DFT results

Formula & System & Functional & Remark & Result \\
\hline
solid Y(C5Me5)2(allyl) & P21/c molecular crystal with 4 formula units in the primitive unit cell & r2SCAN+rVV10//rev-vdW-DF2 & the same calculation in rev-vdW-DF2 missed its lab check on differences between like compounds & static energy of sublimation ΔE_sub, phonons and molecular vibrations excluded 133.6 kJ mol⁻¹; latent heat of sublimation at 298 K, estimated by subtracting 2RT from the static energy 128.6 kJ mol⁻¹ \\
solid Ti(C9H7)(NMe2)Cl2 (C9H7 has SMILES c1cc[c-]2cccc2c1) & crystal of discrete molecules, P212121, 4 f.u. per primitive cell & r2SCAN-D4//rev-vdW-DF2 & the same calculation in rev-vdW-DF2 missed its lab check on differences between like compounds & static energy of sublimation ΔE_sub, phonons and molecular vibrations excluded 108.3 kJ mol⁻¹; latent heat of sublimation at 298 K, estimated by subtracting 2RT from the static energy 103.3 kJ mol⁻¹; ΔE_disp (D4 part of the static sublimation energy) 60.1 kJ mol⁻¹ \\
solid Hf(C6H10NO2)2(OtBu)2 (C6H10NO2 has SMILES CC([O-])=CC(=O)N(C)C) & molecular crystal, space group C2/c, 2 formula units per primitive cell, hypothetical packing copied from the Ti analogue & rev-vdW-DF2 & this method missed its lab check on differences between like compounds; this functional's sublimation energies depend on the pseudopotentials & static energy of sublimation ΔE_sub, phonons and molecular vibrations excluded 158.1 kJ mol⁻¹; latent heat of sublimation at 298 K, estimated by subtracting 2RT from the static energy 153.2 kJ mol⁻¹; cohesive energy of the crystal relative to unrelaxed molecules 168.9 kJ mol⁻¹; monomer relaxation energy E(optimized) − E(crystal geometry) -10.7 kJ mol⁻¹ \\
solid Nb(acac)(OMe)3Cl & Pbca molecular crystal, 8 f.u. per primitive cell & rev-vdW-DF2 & this method missed its lab check on differences between like compounds; this functional's sublimation energies depend on the pseudopotentials & static energy of sublimation ΔE_sub, phonons and molecular vibrations excluded 124.9 kJ mol⁻¹; latent heat of sublimation at 298 K, estimated by subtracting 2RT from the static energy 119.9 kJ mol⁻¹; cohesive energy of the crystal relative to unrelaxed molecules 134.8 kJ mol⁻¹; monomer relaxation energy E(optimized) − E(crystal geometry) -9.9 kJ mol⁻¹ \\
sublimation Li2(hmds)2(C4H10O)2(s) → Li2(hmds)2(C4H10O)2(g) (C4H10O has SMILES CCOCC) & P-4n2 molecular crystal with 2 formula units in the primitive unit cell & r2SCAN+rVV10//rev-vdW-DF2 & the same calculation in rev-vdW-DF2 missed its lab check on differences between like compounds & static energy of sublimation ΔE_sub, phonons and molecular vibrations excluded 152.3 kJ mol⁻¹; latent heat of sublimation at 298 K, estimated by subtracting 2RT from the static energy 147.4 kJ mol⁻¹ \\
sublimation Al2(C7H17N2)2H4(s) → Al2(C7H17N2)2H4(g) (C7H17N2 has SMILES CN(C)CC(C)(C)C[NH-]) & molecular crystal, space group P21/c, Z = 2 in the primitive cell, hypothetical structure based on the Ga analogue & r2SCAN+rVV10//rev-vdW-DF2 & the same calculation in rev-vdW-DF2 missed its lab check on differences between like compounds & static energy of sublimation ΔE_sub, phonons and molecular vibrations excluded 96.4 kJ mol⁻¹; latent heat of sublimation at 298 K, estimated by subtracting 2RT from the static energy 91.5 kJ mol⁻¹ \\
sublimation Al2(C7H16NO2)2(Me)4(s) → Al2(C7H16NO2)2(Me)4(g) (C7H16NO2 has SMILES COCCNCC(C)(C)[O-]) & P-1 molecular crystal with 2 formula units in the primitive unit cell & r2SCAN+rVV10//rev-vdW-DF2 & the same calculation in rev-vdW-DF2 missed its lab check on differences between like compounds & static energy of sublimation ΔE_sub, phonons and molecular vibrations excluded 156.6 kJ mol⁻¹; latent heat of sublimation at 298 K, estimated by subtracting 2RT from the static energy 151.7 kJ mol⁻¹ \\
sublimation Al2(C7H17N2O)2(Me)4(s) → Al2(C7H17N2O)2(Me)4(g) (C7H17N2O has SMILES CN(C)CC([O-])CN(C)C) & molecular crystal, space group P-1, 1 formula unit per primitive cell, hypothetical packing copied from the In analogue, an ordered model of a disordered crystal & rev-vdW-DF2 & this method missed its lab check on differences between like compounds; this functional's sublimation energies depend on the pseudopotentials & static energy of sublimation ΔE_sub, phonons and molecular vibrations excluded 132.7 kJ mol⁻¹; latent heat of sublimation at 298 K, estimated by subtracting 2RT from the static energy 127.8 kJ mol⁻¹; cohesive energy of the crystal relative to unrelaxed molecules 155.5 kJ mol⁻¹; monomer relaxation energy E(optimized) − E(crystal geometry) -22.8 kJ mol⁻¹ \\
sublimation Cu2(iPr-guan)2(s) → Cu2(iPr-guan)2(g) & crystal of discrete molecules, C2221, 2 f.u. per primitive cell & rev-vdW-DF2 & this method missed its lab check on differences between like compounds; this functional's sublimation energies depend on the pseudopotentials & static energy of sublimation ΔE_sub, phonons and molecular vibrations excluded 128.2 kJ mol⁻¹; latent heat of sublimation at 298 K 124.7 kJ mol⁻¹; cohesive energy of the crystal relative to unrelaxed molecules 135.1 kJ mol⁻¹; monomer relaxation energy E(optimized) − E(crystal geometry) -6.9 kJ mol⁻¹ \\
solid Zr(C14H14)Cl2 (C14H14 has SMILES c1c[cH-]c(C2CCC2c2ccc[cH-]2)c1) & P21/c molecular crystal with 4 formula units in the primitive unit cell & r2SCAN-D4//rev-vdW-DF2 & the same calculation in rev-vdW-DF2 missed its lab check on differences between like compounds & static energy of sublimation ΔE_sub, phonons and molecular vibrations excluded 109.9 kJ mol⁻¹; latent heat of sublimation at 298 K, estimated by subtracting 2RT from the static energy 105.0 kJ mol⁻¹; ΔE_disp (D4 part of the static sublimation energy) 62.6 kJ mol⁻¹ \\
sublimation 1/2 Ga2(dmap)2(Me)4(s) → GaC7H18NO(g) & hypothetical molecular crystal built by substitution in the In analogue's structure, P21/c, 4 f.u. in the primitive cell, crystallographic disorder replaced by an ordered arrangement & r2SCAN-D4//rev-vdW-DF2 & the same calculation in rev-vdW-DF2 missed its lab check on differences between like compounds & static energy of sublimation ΔE_sub, phonons and molecular vibrations excluded 103.8 kJ mol⁻¹; latent heat of sublimation at 298 K, estimated by subtracting 2RT from the static energy 98.8 kJ mol⁻¹ \\
sublimation 1/2 In2(C6H12NO)2(Me)4(s) → InC8H18NO(g) (C6H12NO has SMILES CC([O-])=NC(C)(C)C) & molecular crystal, space group P-1, hypothetical packing copied from the Al analogue & r2SCAN-D4//rev-vdW-DF2 & the same calculation in rev-vdW-DF2 missed its lab check on differences between like compounds & static energy of sublimation ΔE_sub, phonons and molecular vibrations excluded 100.9 kJ mol⁻¹; latent heat of sublimation at 298 K 95.2 kJ mol⁻¹ \\